Computed values

* BiSb<sub>3</sub>P<sub>4</sub>S<sub>4</sub> (space group P1): optB88-vdW (remark: doubtful) effective mass of electrons 0.33 m_e
* Zn<sub>10</sub>PdCo (space group C2/m): GGA-PBEsol volume per atom 13.3 Å³ per atom
* CuMo (space group Pmma): r²SCAN+rVV10 density of states within about 0.2 eV of the Fermi energy 0.683 states/eV per atom, Fermi-surface average of v<sub>F</sub> 3.961 10⁵ m/s
* In<sub>2</sub>CuAuTe<sub>4</sub> (space group I-42m): r²SCAN+SOC volume per atom 31.7 Å³ per atom
* AlGaInYAs<sub>4</sub> (space group Pm): r2SCAN meta-GGA ρ<sub>calc</sub> 4.653 g/cm³, mean distance to the closest neighbouring atom 2.521 Å, cell parameter a 5.937 Å, b-axis lattice constant 4.179 Å, lattice parameter c 8.630 Å, ∠(a, c) of the conventional cell 90.13 degrees
* Zn<sub>3</sub>Cd<sub>3</sub>Se<sub>2</sub>Te<sub>4</sub> (space group Cm): GGA-PBEsol volume per atom 28.9 Å³ per atom
* AuYSSe (space group Cmm2): BEEF-vdW min. optical phonon freq. at Γ (imag. as negative) -28.58 1/cm
* LaGdO<sub>2</sub> (space group C2/m): optPBE-vdW volume per atom 16.2 Å³ per atom
* TiNi2 (space group Cmcm): r²SCAN+rVV10 formation energy from the elements -0.40 eV per atom
* CrGeF<sub>6</sub> (space group R-3): r2SCAN meta-GGA bulk modulus 27 GPa
* BiNaSeTe (space group R3m): GGA-PBEsol bulk modulus 33 GPa
* Ni<sub>6</sub>Ge<sub>2</sub>Si (space group P-62m), +2% biaxial strain in the (0001) plane, other dimensions held: GGA-PBEsol electrical resistivity at 300 K 18.2 μΩ·cm
* PtRu<sub>3</sub>Gd<sub>2</sub> (space group R-3m): r2SCAN meta-GGA (remark: doubtful) volume per atom 18.1 Å³ per atom
* BeBaSiO<sub>4</sub> (space group Cm): GGA-PBEsol volume per atom 13.5 Å³ per atom
* TiHf<sub>2</sub>N (space group P6<sub>3</sub>/mmc): RPA@PBEsol (remark: doubtful: it includes the strain energy of another functional's geometry) formation energy from the elements -0.85 eV per atom
* InIr<sub>2</sub>Sc (space group P4/mmm): rMS-RPBEl formation energy from the elements -0.59 eV per atom
* Cu2CdSnSe3Te (space group Cm), -1.5% biaxial strain in the (010) plane, other dimensions held: HSE06 hybrid DFT computed lowest direct bandgap 0.750 eV, strain energy E<sub>s</sub> 5.229 meV per atom, mean in-plane stress (negative in compression) -2.112 GPa
* Al<sub>2</sub>MgSe<sub>4</sub> (space group I-42m): MACE-MPA-0+D3(BJ) (machine-learned potential) volume per atom 24.4 Å³ per atom
* MgAg<sub>2</sub>SiO<sub>4</sub> (space group C2/m): r2SCAN meta-GGA effective mass of electrons 0.42 m_e
* Al<sub>4</sub>Rh<sub>2</sub>Ru<sub>4</sub>NbTi (space group C2/m): HISS computed band gap 0.00 eV
* AlGa<sub>2</sub>InP<sub>4</sub> (space group P-42m): PET-OMAD-S+D3(BJ) (machine-learned potential) volume per atom 20.9 Å³ per atom
* Ru<sub>2</sub>Ti (space group Cmcm): AM05 density of states within about 0.2 eV of the Fermi energy 1.157 states/eV per atom
* Pb<sub>3</sub>CdSe<sub>2</sub>STe (space group Cm): GGA-PBEsol effective mass of electrons 0.36 m_e
* Ru<sub>2</sub>GeSb (space group Pmc2<sub>1</sub>): PET-OMAD-S (machine-learned potential) formation energy from the elements -0.15 eV per atom
* Au<sub>4</sub>Rb<sub>4</sub>Se<sub>2</sub>TeS (space group Imm2): GGA-PBEsol (remark: without LO-TO splitting) top zone-centre optical mode 330 1/cm
* SrO (space group P6<sub>3</sub>/mmc), started as P63/mmc: WC computed band gap 2.66 eV [experiment: SrO (NaCl type, Fm-3m): band gap = 6.0 eV (approximate)]
* GaAl3P3Sb (space group Cm), -1% uniaxial strain along [010]: PET-OMat-S (machine-learned potential) (remark: without LO-TO splitting) top zone-centre optical mode 411 1/cm
* Nb<sub>4</sub>Se<sub>3</sub>S<sub>5</sub> (space group Cm): PET-OMat-S (machine-learned potential) (remark: doubtful: it includes the strain energy of another functional's geometry) formation energy from the elements -0.92 eV per atom
* Pb1 S2 Se2 Si1 (space group C2), on the lattice of GeSiS2Se2: DFT-LDA computed band gap 0.00 eV
* Zn<sub>4</sub>MgSe<sub>2</sub>Te<sub>3</sub> (space group R3m), -1% uniaxial strain along [1-100]: HSE06 hybrid DFT average transverse strain 0.284 %
* PdRb<sub>2</sub>SeS (space group C2/m): DFT-LDA (remark: doubtful) effective mass of electrons 0.66 m_e
* CaGe (space group Cmcm): GGA-PBEsol volume per atom 24.0 Å³ per atom